Calculated properties

Within GGA-PBEsol, HfZr2NbO8 in I-4 (remark: doubtful) is found to have an average DOS within approximately ±0.4 eV of the Fermi level of 0.328 states/eV per atom.
HfSnS4 in C2/c was studied in PET-OMAD-S (machine-learned potential), where its transverse sound velocity vt of the polycrystalline aggregate equals 1.957 km/s and its θD from the mean sound velocity equals 226.2 K.
tetragonal Sr2CaMoO6 in I4/m, tetragonal was studied in GGA-PBEsol, where its density equals 4.971 g/cm3, its ⟨dNN⟩ equals 2.079 Å, its length of lattice vector a equals 5.715 Å, its c equals 8.329 Å and its Ca-site bond length averaged over the 6 nearest neighbours equals 2.258 Å.
Within GGA-PBE, a two-dimensional (2D) nanosheet of molybdenum diselenide is found to have an ionization energy of 5.3 eV.